DFT (PBE) gives InBAsSb [R3m] a heat of formation of 0.14 eV atom⁻¹.

DFT (PBE) gives TaSi7C4Ge4 [P3m1] (remark: doubtful: it includes the strain energy of another functional's geometry) a heat of formation of 0.28 eV atom⁻¹.

DFT (PBEsol) predicts that Si5Ge11 [P3m1] has a heat of formation of 0.03 eV atom⁻¹.

DFT (PBEsol) gives Pb3Si5 [P3m1] a heat of formation of 0.31 eV atom⁻¹.